DFT results

Calculations on ordered Hf₀.₅ZrTi₀.₅N in Amm2, no. 38 with WC yield a formation energy of -1.36 eV/atom.

With rVV10, we obtain for CrPdP in P-62m (spins 120° order) a total magnetic moment per atom of 0.00 Bohr magnetons per atom.

Calculations on CoCu4Al2 in I4mm with optB86b-vdW yield a DOS within ~0.2 eV of EF of 0.715 states/eV per atom, a spin polarisation of the electronic states near the Fermi level of -52.06 % and a highest spin moment of any atom of 1.482 Bohr magnetons.

With PET-MAD-S 1.6 (machine-learned potential), we obtain for intermetallic Ru₆Al₅Pb in Cmmm, no. 65 a bulk modulus of 197 GPa.

With rev-vdW-DF2, we obtain for niobium sulfide (Nb₅S₂) in I4/mmm, no. 139 (remark: doubtful) a DOS within ~0.2 eV of EF of 0.677 states/eV per atom.

Calculations on In2Al4N3Sb3 in P3m1 with PET-OMat-S (machine-learned potential) yield a minimum optical phonon frequency ω_min at the Γ point (imaginary modes negative) of -26.98 1/cm.

Calculations on AlB₄N₅ in Imm2, no. 44 with DFT-PBEsol yield a 50th-percentile optical transition energy of 11.09 eV.

Calculations on intermetallic Ba₄Co in Pm3̄m, no. 221 with MACE-MPA-0 (machine-learned potential) yield a bulk modulus of 14 GPa.